Calculated properties

Formula  Space group  Theory  Result
NbNi7  Fm-3m, cubic  PBEsol  volumetric mass density 9.352 g/cm^3; mean nearest-neighbour (NN) spacing 2.510 Å; a-axis lattice constant 7.099 Å; average nearest-neighbor distance at the 12-coordinate Nb site 2.510 Å
Y2CrMoCSi2  Cm  HSE12+SOC  computed energy band gap 0.0 eV